Calculated properties

- wurtzite GaN with Be on 16.7% of the cation sites and Si on 16.7% of the cation sites, stress-free, one quasi-random Ga32Be8Si8N48 cell, single domain: DFT (PBEsol) (remark: the same calculation in r2SCAN+rVV10 missed its lab check) piezoelectric coefficient d<sub>33</sub> 2.2 pm/V, piezoelectric coefficient d<sub>31</sub> -1.0 pm/V, piezoelectric coefficient d<sub>15</sub> -2.0 pm/V, d33,f (clamped film, along c) 1.68 pm/V
- amorphous multicomponent oxide with In, Ga and Zn cations in a mole ratio of 4:1:1, In atom (bonded to 6 O; 3.54 Å from the defect) at interstitial H (charge -1; as H on metal; nearest metals In at 1.9 Å, Zn at 2.0 Å, In at 2.0 Å, Ga at 3.2 Å and In at 3.5 Å): HSE06 on r2SCAN geometries (remark: such values missed their lab check, which had only other elements; a learned potential made the glass; usually not the lowest form at this charge) indium-115 quadrupolar coupling C_Q 247 MHz